DFT results

wurtzite GaN [P63mc], interstitial Fe, charge +1, spin 3/2, about C3v symmetry, nucleus: Ga with 4 N at 1.94 to 1.95 Å, 3.83 Å from the atom with the most spin, mean of 3 alike | HSE06 | e²qQ/h for ⁶⁹Ga -3.84 MHz | nuclear quadrupole coupling asymmetry η 0.51 | net spin within the atom's Voronoi cell 0.001 electrons | p contribution to the site's PAW-sphere spin magnetisation 0.001 electrons
monoclinic Ga2O3, O self-interstitial next to an O self-interstitial, charge +1, spin 1/2, about C1 symmetry, nucleus: Ga with 6 O at 1.92 to 2.08 Å, 2.94 Å from the atom with the most spin | HSE06 (remark: this charge is never the stable one) | e²qQ/h for ⁶⁹Ga -12.8 MHz | nuclear quadrupole coupling asymmetry η 0.69 | net spin within the atom's Voronoi cell -0.002 electrons | s-orbital spin population in the atom's PAW sphere -0.001 electrons | p contribution to the site's PAW-sphere spin magnetisation -0.002 electrons
InGaZnO4 [P2/m], Sn on Ga's site next to interstitial F, Ga and Zn ordered in rows, charge +1, spin 1/2, about Cs symmetry, nucleus: Ga with 5 O at 1.90 to 2.01 Å, 2.01 Å from the atom with the most spin | HSE06 (remark: the sign means little, as η is near 1) | e²qQ/h for ⁶⁹Ga 9.51 MHz | nuclear quadrupole coupling asymmetry η 0.96